Calculated properties

When orthorhombic ZrTa2WC4 (Cmmm, No. 65) (+2% biaxial strain in the (010) plane) is calculated with r²SCAN, the density of states within about 0.2 eV of the Fermi level is 0.301 states/eV per atom.